Computed values

## low-density a-InGaZnO4 (ρ = 4.75 g/cm³), O atom (bonded to 2 In and 1 Ga; 1.81 Å from the defect) at interstitial H (charge -1; as a hydroxyl; nearest metals Ga at 2.4 Å, Ga at 2.5 Å, Zn at 2.5 Å, Zn at 3.2 Å and In at 3.4 Å)
LAK on r2SCAN geometries results
remark: such values missed their lab check; a learned potential made the glass; metals trap two of the electrons, and in HSE06 such forms are almost never as stable as charge +1; includes a lasting rearrangement of the glass; the sign means little, as η is near 1
¹⁷O quadrupole coupling C_Q (eQV_zz/h): -2.41 MHz

## dried amorphous SiO2 substrate with exposed, strained silicon sites and 1.4 × 10¹⁴ free OH groups per cm², Si atom (in SiH3; bonded to 3 H, and to O of the surface) of reacted SiH4 (split into SiH3 (on O) and H (on Si)), θ = 0.69 nm⁻²
r2SCAN+rVV10 results
remark: one small patch, and a learned potential made the glass; the surface is metastable, as it has a lower form; other products may be lower
length of the shortest silicon–hydrogen bond: 1.48 angstrom
longest Si–H bond length: 1.49 angstrom
interatomic distance of the Si-O bond (adsorbate to substrate): 1.64 angstrom
height h above the top non-H atom of the adsorbate-free slab: 0.8 angstrom